DFT results

HSE06 at r2SCAN's lattice run on monoclinic HfO2 [P21/c, no. 14], nitrogen-strontium pair (NO–SrHf), defect charge +2, O site with CN = 3, C1 point symmetry finished: d_min(N–O) at the defect (96-atom host supercell, 1 k-point) = 1.325 Å
HSE06 at r2SCAN's lattice run on wurtzite ZnO [P63mc, no. 186], nitrogen at an interstitial site (N_i), q = +1, point group Cs finished: d(N–O) at the defect = 1.239 Å
PBEsol at r2SCAN's lattice run on HfZrO4 [Pc, no. 7], fluorine-nitrogen pair (FO–NO), polar ortho. phase, Hf and Zr (001) planes stacked alternately, O site of coordination number 3, net charge +2, C1 defect symmetry (remark: the structure may be metastable in r2SCAN) finished: d(N–O) at the defect = 1.522 Å, average distance between the defect F atom and 2 neighboring Hf atoms = 2.196 Å
r2SCAN+rVV10 run on hydroxylated monoclinic ZrO2(-111) surface (4.5 bridging OH/nm²), N atom (bonded to O of the surface) of reacted NF3 (split into NO (with O from the slab, with no bond to the surface) and 3 × F (on Zr)), θ = 0.75 nm⁻² (remark: other products may be lower) finished: N–O bond length to the surface = 1.10 Å, vertical position with respect to the top non-H surface atom prior to adsorption = 1.4 Å
r2SCAN run on bixbyite In2O3 [Ia-3, no. 206], oxygen-site nitrogen (NO), charge state +2, C1 symmetry finished: d(N–O) at the defect = 1.408 Å, net integrated spin magnetization = 1 μB
PBEsol at r2SCAN's lattice run on α-quartz SiO2, nitrogen-zirconium pair (NO–ZrSi), charge state +1, C1 symmetry (remark: the structure may be metastable in r2SCAN) finished: d(N–O) at the defect = 1.446 Å
HSE06 at r2SCAN's lattice run on β-Ga2O3 [C2/m, no. 12], nitrogen at an interstitial site (N_i), charge state +2, C1 symmetry finished: shortest N–O bond length at the defect = 1.289 Å